Calculated properties

TiSi2 (space group Fddd), Cl trapped at a vacancy of Si, Cl next to 5 Ti and 9 Si; RPBE on rescaled r2SCAN geometries (remark: not checked against measurements); binding energy of interstitial chlorine to the vacancy excluding ZPE (positive for attraction): 4.69 eV; E<sub>b</sub>(Cl–vacancy) for interstitial Cl (positive = bound, incl. r²SCAN ZPE): 4.69 eV
reduced-density amorphous InGaZnO<sub>4</sub> (ρ = 5.24 g cm⁻³), In atom (neighbours O at 2.02, 2.06, 2.06 and 2.09 Å; nearest metal Ga at 3.29 Å; 2.39 Å from the defect) at an O vacancy (charge +2; the missing O was bonded to 1 In, 1 Ga and 1 Zn; nearest metals Ga at 2.1 Å, In at 2.4 Å, Zn at 2.4 Å, Zn at 2.8 Å and In at 3.2 Å); r²SCAN (remark: not checked against measurements; a learned potential made the glass; without the cell's charged background, about 0.2 eV higher per unit of positive charge; with the core hole its sign may differ); initial-state In 1s core-level binding energy shift relative to the In average in the defect-free film: 0.32 eV; initial-state chemical shift of the In 1s XPS binding energy from the same atom's defect-free value: 0.83 eV
F-covered Ge(100) at 4.7 F atoms/nm², starting from the clean p(2×2) buckled-dimer surface, removal of one surface atom as GeF2(g), surface area of 1.28 nm² per cell; r2SCAN+rVV10 (remark: not checked against measurements; an upper bound); removal energy at the easiest site found, with any ligands taken from the surface: 3.06 eV
gas-phase dissociation GeMe2(NMe2)⁻ → GeMe2 + NMe2⁻; ωB97M-V//ωB97X-D3(BJ) (remark: not checked against measurements; a structure keeps a stray imaginary mode); ΔE<sub>diss</sub>(0 K): 2.80 eV